At the r2SCAN level, DyMn2Ge2 [I4/mmm] shows a ΔH_f of -0.6 eV/atom.
According to r2SCAN+rVV10, TcKBr3 [C2/m, monoclinic] has a ΔH_f of -1.0 eV/atom.
At the r2SCAN level, ScBaLiSe3 [Cmcm, orthorhombic] shows a ΔH_f of -2.0 eV/atom.
According to r2SCAN, PdLaSr [C2/m, monoclinic] has a ΔH_f of -0.5 eV/atom.
According to r2SCAN+rVV10, ErRbGeBr6 [P312, trigonal] has a ΔH_f of -1.6 eV/atom.
According to r2SCAN, Y3MgPd2 [P4/mmm] has a ΔH_f of -0.6 eV/atom.
According to r2SCAN+rVV10, Rb2TbYS4 [P2/m] has a ΔH_f of -2.2 eV/atom.
At the r2SCAN+rVV10 level, Mn2AsTe2 [R-3m, rhombohedral] shows a ΔH_f of -0.4 eV/atom.
According to r2SCAN, Sn4AuSr [Cmcm, orthorhombic] has a ΔH_f of -0.3 eV/atom.
According to r2SCAN, Mg4PdGa [I422] has a ΔH_f of -0.4 eV/atom.
At the r2SCAN level, Mg6Pd2Ag [P-3m1] shows a ΔH_f of -0.4 eV/atom.
According to r2SCAN, SnPdTi2 [P4/mmm, tetragonal] has a ΔH_f of -0.5 eV/atom.
At the r2SCAN level, Rh3Co2 [Immm, orthorhombic] shows a ΔH_f of 0.0 eV/atom.
According to r2SCAN+rVV10, M-antimony(III) oxyfluoride has a ΔH_f of -1.9 eV/atom.
At the r2SCAN level, Ac4Re6O19 [I23] shows a ΔH_f of -2.5 eV/atom.
At the r2SCAN level, V2Nb4C3As3 [C2/c, monoclinic] shows a ΔH_f of -0.7 eV/atom.
At the r2SCAN level, Ag2IrY3 [P-3m1, trigonal] shows a ΔH_f of -0.5 eV/atom.
According to r2SCAN+rVV10, SnBiTlTe3 [P2_1/m, monoclinic] has a ΔH_f of -0.3 eV/atom.
At the r2SCAN level, Pd2Ba6O [P2_1/c, monoclinic] shows a ΔH_f of -0.9 eV/atom.
When Te2Br (phase not stated) is measured, the formation enthalpy is -48.2 kJ/mol (298 K, e.m.f. of galvanic cells). According to r2SCAN+rVV10, Te2Br (ditellurium bromide) [Pnma, orthorhombic] has a ΔH_f of -0.2 eV/atom.
At the r2SCAN level, InZn6Ag6 [Immm, orthorhombic] shows a ΔH_f of 0.0 eV/atom.
According to r2SCAN, LiBeN2H5F4 (lithium hydrazinium fluoroberyllate) [Pna2_1, orthorhombic] has a ΔH_f of -1.7 eV/atom.
At the r2SCAN+rVV10 level, RhSr5Cl5 [C2/m, monoclinic] shows a ΔH_f of -2.0 eV/atom.
At the r2SCAN+rVV10 level, Li2PbThTe4 [P2/m] shows a ΔH_f of -1.1 eV/atom.